DFT results

monoclinic HfO2 [P21/c], In on Hf's site, net spin 1 μB at charge 0 and 0 μB at charge -1 by DD-r2SCAN (remark: the same atoms are lower as another defect; from an extrapolated curve; such values missed their lab check) => energy released on relaxing charge state 0 from the equilibrium geometry of charge state -1 to its own 1.08 eV, electron–phonon coupling strength (Huang–Rhys factor) in charge state 0, from the geometry of charge state -1 32